First-principles data

CoPt5 (P4/mmm) | PBEsol (remark: without LO-TO splitting) | highest-frequency Γ mode without LO–TO splitting: 249 1/cm
LaSc2Mg3 (P4/mmm) | PET-OMat-S (machine-learned potential) (remark: doubtful: it relaxed to a cell whose proportions differ from the given one's by over 8%) | Hill-averaged shear modulus GH: 17.27 GPa | E_VRH: 45.43 GPa | elastic modulus C11: 46.58 GPa | elastic modulus C12: 38.26 GPa | elastic modulus C13: 38.27 GPa | elastic modulus C33: 45.78 GPa
Rh4SbAs3Se4 (R3) | optB86b-vdW (remark: doubtful: it includes the strain energy of another functional's geometry) | E_f: -0.54 eV/atom
SnGeSi6 (P-42m), +2.4% biaxial strain in the (001) plane, other dimensions held | r2SCAN | strain energy Es: 14.88 meV atom⁻¹ | mean in-plane stress (negative in compression): 4.321 GPa
TiMoGeSi3 (C2) | PET-OMat-S (machine-learned potential) | Hill-averaged shear modulus GH: 116.5 GPa | E_VRH: 282.7 GPa | Poisson's ratio from the Hill-averaged bulk and shear moduli: 0.213 | aggregate compressional wave velocity VP: 7.407 km s⁻¹ | polycrystalline shear wave velocity: 4.472 km s⁻¹ | θD from the mean sound velocity: 606.7 K
RaSe2 (C2/c) | mTASK | electron effective mass m*: 0.32 mₑ
rhombohedral elemental bismuth, +0.8% biaxial strain in the (11-20) plane | PET-OMat-S (machine-learned potential) | lowest optical phonon frequency at Γ (imaginary shown as negative): 79.50 1/cm
Al2B3P4As (R3m) | PET-MAD-S 1.6 (machine-learned potential) | Hill-averaged shear modulus GH: 81.17 GPa | E_VRH: 195.0 GPa | elastic modulus C11: 213.5 GPa | elastic modulus C12: 38.89 GPa | elastic modulus C13: 49.31 GPa | elastic modulus C33: 287.3 GPa
Ti4O2PSe (P-6m2), on the lattice of Ti4C2PSe | r2SCAN | DOS near EF (about ±0.2 eV): 0.692 states/eV per atom
Ge3SeTe2 (P3m1), +2.4% biaxial strain in the (0001) plane, other dimensions held | HSE06 (remark: without LO-TO splitting) | highest-frequency Γ mode without LO–TO splitting: 185 1/cm
Ga2SeS (R3m), -1% uniaxial strain along [1-100] | rVV10 | average volume per atom: 23.8 A^3/atom
Mg2Cd4TeSSe4 (C2/m) | HSE06 | average volume per atom: 22.6 A^3/atom
SrCa2In2As4 (C2/m) | HSE06 | density: 4.390 g/cm^3 | average distance from each atom to its closest neighbor: 2.749 Å | lattice constant a: 14.42 Å | unit-cell edge length b: 4.283 Å | unit-cell edge length c: 10.97 Å | angle between the a and c axes of the conventional cell: 128.9 degrees
InGa5N6 (P3m1) | HSE06 | calculated minimum direct band gap: 2.037 eV
SnSi2 (I-4m2), +2% biaxial strain in the (001) plane | r2SCAN | strain energy Es: 7.708 meV atom⁻¹ | mean in-plane stress (negative in compression): 2.444 GPa
RbInAsH (P3m1) | DD-r2SCANH | calculated VBM–CBM gap: 1.60 eV